First-principles data

## Si2H6 adsorbed on Si-terminated C54-TiSi2(111) precovered with 3.9 (Cp) per nm², 1.82 nm² surface supercell
RPBE//rev-vdW-DF2 results
remark: the same calculation in rev-vdW-DF2 missed its lab check on clean surfaces; an adsorbed state may be short-lived; the layer has a lower arrangement that the search missed; the clean surface's cell may differ in width; it binds differently on the clean surface
change in adsorption energy from the clean surface (positive if weaker): 0.04 eV

## amorphous Ga-Zn mixed oxide with a molar Ga-to-Zn ratio of 5:1, O atom (bonded to 2 Ga and 1 Zn; 2.56 Å from the defect) at interstitial H (charge -1; as H on metal; nearest metals Ga at 1.5 Å, Ga at 2.5 Å, Ga at 2.8 Å, Ga at 2.9 Å and Ga at 2.9 Å)
LAK on r2SCAN geometries results
remark: such values missed their lab check; a learned potential made the glass; usually not the lowest form at this charge; includes a lasting rearrangement of the glass; the sign means little, as η is near 1
quadrupole coupling C_Q of ¹⁷O: -4.67 MHz